We ran r2SCAN on Cu2EuLiAs2 (P-3m1) and found that its proportion of the equilibrium crystal habit covered by {0001} faces is 16 %. When Cd5Au (P-62m) is calculated with r2SCAN, the proportion of the equilibrium crystal habit covered by {0001} faces is 29.1 %. We ran r2SCAN on HfY2N3 (P-3m1) and found that its proportion of the equilibrium crystal habit covered by {0001} faces is 0.0 %. We ran r2SCAN on MgAg5 (P-62m) and found that its proportion of the equilibrium crystal habit covered by {0001} faces is 17 %.